Simulation summary

clean (101) face of TiO₂ in the anatase structure, surface Ti atom (bonded to 5 O, and to Cl of the adsorbate; 0.7 Å below the adsorbate-free surface's top heavy atom) beside intact adsorbed AlMe2Cl, at a coverage of 0.86/nm²; r2SCAN+rVV10; length of the shortest titanium–oxygen bond: 1.82 Å; d_max(Ti–O): 2.08 Å; distance from surface Ti to the bonded Cl atom of the adsorbate: 2.57 Å